First-principles data

Q: What does ωB97M(2)//PBE0-D3(BJ) give for the gas-phase reaction AlCl(OiPr)2 → AlCl(OiPr) + OiPr (remark: not checked against measurements)?
A: The bond dissociation enthalpy at 298 K is 480.1 kJ/mol.

Task: estimate the PBE0-D3(BJ) result for the gas-phase reaction Si(NMe2)3 → Si(NMe2)2 + NMe2 (remark: not checked against measurements).
Answer: bond dissociation enthalpy at 298 K 198.3 kJ/mol and reaction entropy at 298 K and 1 bar 163 J/(mol K)

Q: What does r2SCAN-D4//PBE0-D3(BJ) give for the gas-phase reaction BCl2(NC4H8) → BCl2 + NC4H8 (NC4H8: pyrrolidino) (remark: not checked against measurements)?
A: The bond dissociation enthalpy at 298 K is 484.6 kJ/mol.

Task: estimate the PBE0-D3(BJ) result for the gas-phase reaction CHCl3 → CCl3 + H.
Answer: bond dissociation enthalpy at 298 K 369.3 kJ/mol and reaction entropy at 298 K and 1 bar 121 J/(mol K)

Q: What does r2SCAN-D4//PBE0-D3(BJ) give for the gas-phase reaction Ta(NEt)I3 → Ta(NEt)I2 + I?
A: The bond dissociation enthalpy at 298 K is 330.4 kJ/mol.

Task: estimate the CCSD(T)//PBE0-D3(BJ) result for the gas-phase reaction ZrCl4(PH3) → ZrCl4 + PH3 (remark: not checked against measurements).
Answer: bond dissociation enthalpy at 298 K 39.4 kJ/mol

Task: estimate the CCSD(T)//PBE0-D3(BJ) result for the gas-phase reaction PdI2 → PdI + I (remark: not checked against measurements).
Answer: bond dissociation enthalpy at 298 K 182.5 kJ/mol

Q: What does CCSD(T)//PBE0-D3(BJ) give for the gas-phase reaction Cu(acac)(PMe3) → Cu(acac) + PMe3 (acac: acetylacetonato)?
A: The bond dissociation enthalpy at 298 K is 174.0 kJ/mol.

Q: What does PBE0-D3(BJ) give for the gas-phase reaction Pt(CO)3(PH3) → Pt(CO)2(PH3) + CO (remark: not checked against measurements)?
A: The bond dissociation enthalpy at 298 K is 74.6 kJ/mol and the reaction entropy at 298 K and 1 bar is 173 J/(mol K).

Task: estimate the r2SCAN-D4//PBE0-D3(BJ) result for the gas-phase reaction WO2(NEt2)2 → WO2(NEt2) + NEt2 (remark: not checked against measurements).
Answer: bond dissociation enthalpy at 298 K 350.4 kJ/mol

Q: What does ωB97M(2)//PBE0-D3(BJ) give for the gas-phase reaction InMe3(NHMe2) → InMe3 + HNMe2 (remark: this method missed its lab check)?
A: The bond dissociation enthalpy at 298 K is 80.4 kJ/mol.

Q: What does r2SCAN-D4//PBE0-D3(BJ) give for the gas-phase reaction SrCl2 → SrCl + Cl (remark: not checked against measurements)?
A: The bond dissociation enthalpy at 298 K is 477.3 kJ/mol.

Task: estimate the PBE0-D3(BJ) result for the gas-phase reaction Ta(NtBu)Br3 → Ta(NtBu)Br2 + Br.
Answer: bond dissociation enthalpy at 298 K 407.6 kJ/mol and reaction entropy at 298 K and 1 bar 150 J/(mol K)

Q: What does ωB97M(2)//PBE0-D3(BJ) give for the gas-phase reaction Sn(hfac)2 → Sn(hfac) + hfac (hfac: hexafluoroacetylacetonato) (remark: not checked against measurements)?
A: The bond dissociation enthalpy at 298 K is 380.9 kJ/mol.

Q: What does r2SCAN-D4//PBE0-D3(BJ) give for the gas-phase reaction SnF → Sn + F (remark: spin-orbit coupling is treated only roughly)?
A: The bond dissociation enthalpy at 298 K is 471.3 kJ/mol.

Q: What does ωB97M-V//PBE0-D3(BJ) give for the gas-phase reaction GeMe3(NC4H8) → GeMe3 + NC4H8 (NC4H8: pyrrolidino) (remark: not checked against measurements)?
A: The bond dissociation enthalpy at 298 K is 310.6 kJ/mol, the Gibbs energy of reaction at 298 K and 1 bar is 256 kJ/mol, the Gibbs energy of reaction at 500 K and 1 bar is 216 kJ/mol and the Gibbs energy of reaction at 700 K and 1 bar is 177 kJ/mol.

Q: What does PBE0-D3(BJ) give for the gas-phase reaction SbI2 → SbI + I?
A: The bond dissociation enthalpy at 298 K is 205.6 kJ/mol and the reaction entropy at 298 K and 1 bar is 104 J/(mol K).

Q: What does PBE0-D3(BJ) give for the gas-phase reaction GeCpCl3 → GeCpCl2 + Cl?
A: The bond dissociation enthalpy at 298 K is 375.4 kJ/mol and the reaction entropy at 298 K and 1 bar is 149 J/(mol K).

Q: What does CCSD(T)//PBE0-D3(BJ) give for the gas-phase reaction MoF2Cl3 → MoF2Cl2 + Cl?
A: The bond dissociation enthalpy at 298 K is 216.0 kJ/mol.

Q: What does r2SCAN-D4//PBE0-D3(BJ) give for the gas-phase reaction BCl(NH2)2 → BCl(NH2) + NH2 (remark: not checked against measurements)?
A: The bond dissociation enthalpy at 298 K is 506.9 kJ/mol.

Task: estimate the PBE0-D3(BJ) result for the gas-phase reaction HfF4 → HfF3 + F (remark: not checked against measurements).
Answer: bond dissociation enthalpy at 298 K 648.9 kJ/mol and reaction entropy at 298 K and 1 bar 149 J/(mol K)

Task: estimate the r2SCAN-D4//PBE0-D3(BJ) result for the gas-phase reaction SiCl2(OMe2) → SiCl2 + Me2O (remark: not checked against measurements).
Answer: bond dissociation enthalpy at 298 K 65.1 kJ/mol

Task: estimate the ωB97M(2)//PBE0-D3(BJ) result for the gas-phase reaction Y(nacnac)3 → Y(nacnac)2 + nacnac (nacnac: N,N'-dimethyl-2,4-pentanediiminato) (remark: not checked against measurements; the functionals disagree widely).
Answer: bond dissociation enthalpy at 298 K 485.1 kJ/mol

Task: estimate the ωB97M(2)//PBE0-D3(BJ) result for the gas-phase reaction Ge(NH2)(NMe2)3 → Ge(NMe2)3 + NH2 (remark: not checked against measurements).
Answer: bond dissociation enthalpy at 298 K 365.9 kJ/mol

Q: What does r2SCAN-D4//PBE0-D3(BJ) give for the gas-phase reaction Zn(tBu)2 → Zn(tBu) + tBu (remark: the same calculation in ωB97M-V missed its lab check)?
A: The bond dissociation enthalpy at 298 K is 202.4 kJ/mol.

Task: estimate the CCSD(T)//PBE0-D3(BJ) result for the gas-phase reaction W(CO)5(py) → W(CO)5 + pyridine (py: pyridine).
Answer: bond dissociation enthalpy at 298 K 162.9 kJ/mol

Q: What does r2SCAN-D4//PBE0-D3(BJ) give for the gas-phase reaction Zr(MeCp)2Me(OMe) → Zr(MeCp)Me(OMe) + MeCp (remark: not checked against measurements)?
A: The bond dissociation enthalpy at 298 K is 362.3 kJ/mol.

Q: What does CCSD(T)//PBE0-D3(BJ) give for the gas-phase reaction GaCl2(NHEt) → GaCl2 + NHEt (remark: not checked against measurements)?
A: The bond dissociation enthalpy at 298 K is 346.9 kJ/mol.

Q: What does PBE0-D3(BJ) give for the gas-phase reaction BMe3(C2H4) → BMe3 + C2H4 (remark: this method missed its lab check; a ligand is only loosely held)?
A: The bond dissociation enthalpy at 298 K is 4.4 kJ/mol and the reaction entropy at 298 K and 1 bar is 103 J/(mol K).

Q: What does ωB97M-V//PBE0-D3(BJ) in PySCF give for the gas-phase reaction SeMe(NMe2) → SeMe + NMe2 (remark: not checked against measurements)?
A: The bond dissociation enthalpy at 298 K is 199.7 kJ/mol.

Q: What does ωB97M-V//PBE0-D3(BJ) give for the gas-phase reaction V(NtBu)(OEt)3 → V(NtBu)(OEt)2 + OEt (remark: not checked against measurements; unsure, as CCSD(T) disagrees)?
A: The bond dissociation enthalpy at 298 K is 332.4 kJ/mol, the Gibbs energy of reaction at 298 K and 1 bar is 264 kJ/mol, the Gibbs energy of reaction at 500 K and 1 bar is 216 kJ/mol and the Gibbs energy of reaction at 700 K and 1 bar is 169 kJ/mol.

Task: estimate the r2SCAN-D4//PBE0-D3(BJ) result for the gas-phase reaction Ru(thd)2 → Ru(thd) + thd (thd: 2,2,6,6-tetramethyl-3,5-heptanedionato) (remark: not checked against measurements; a ground state's spin is unsure).
Answer: bond dissociation enthalpy at 298 K 480.4 kJ/mol